compound & symmetry & method & result \\
\hline
CsNaHgTe$_2$ & I-4m2, tetragonal & PBEsol & C$_{13}$ 11.84 GPa; C$_{33}$ 25.05 GPa; C$_{44}$ 9.41 GPa; ν$_H$ 0.266; longitudinal sound speed in the polycrystalline material 2.350 km/s; transverse acoustic velocity v$_T$ in polycrystalline form 1.326 km/s \\
Al$_4$PAs$_2$Sb & I-42m, tetragonal & PBEsol & C$_{13}$ 53.22 GPa; C$_{33}$ 103.4 GPa; C$_{44}$ 49.11 GPa; ν$_H$ 0.272; empirical-model Hv 5.698 GPa; longitudinal sound speed in the polycrystalline material 5.776 km/s \\